Task: estimate the r2SCAN+SOC result for Cs$_3$In$_2$Br$_9$ in No. 194.
Answer: E$_g$ (r2SCAN+SOC) 2.68 eV

Q: What does r²SCAN give for TiCuAu$_2$ in No. 59?
A: The titanium electric field gradient (V$_{zz}$) is 1.05 ×10²¹ V/m², the η$_Q$(Ti) is 0.06, the Ti quadrupolar coupling constant C$_Q$ (absolute value) is 6.27 MHz, the highest NQR transition frequency for Ti is 1.34 MHz, the copper electric field gradient (V$_{zz}$) is -1.08 ×10²¹ V/m² and the η$_Q$(Cu) is 0.58.

Q: What does r2SCAN+U shifted to the HSE06 gap give for FeSnF$_4$ in No. 15?
A: The calculated absorption edge offset above E$_g$ is 0.04 eV, the photon energy at which the direct absorption coefficient reaches 10 μm⁻¹ is 3.64 eV, the direct absorption coefficient at 589 nm is 0.00 per μm and the ideal solar cell efficiency for a 0.5 μm thick absorber with direct absorption only is 10.2 %.

Q: What does r2SCAN+rVV10 give for CsTlRhCl$_6$ in No. 149?
A: The mean atomic volume is 33.4 Å³/atom.

Q: What does r²SCAN give for K3Ac2PuO6 in C2/m?
A: The n-type DOS effective mass is 0.80 m_e, the N$_c$ at 300 K is 1.8e+19 cm⁻³, the energy offset of the next same-spin conduction band is 0.06 eV, the density of states effective mass of holes is 23 m_e, the effective valence band density of states (300 K) is 2.8e+21 cm⁻³ and the VB1–VB2 splitting in the spin channel of the VBM is 0.10 eV.

Q: What does r²SCAN give for Ca2Mg12Au7 in P-6?
A: The bulk modulus B$_0$ is 62 GPa.

Q: What does r²SCAN give for Zr$_2$NiSi in No. 11?
A: The bulk modulus B$_0$ is 143 GPa.

Task: estimate the r²SCAN result for YPdB$_4$ in No. 139.
Answer: interband contribution to ε$_2$ at 3 eV 9.9 and interband contribution to ε$_2$ at 5 eV 7.0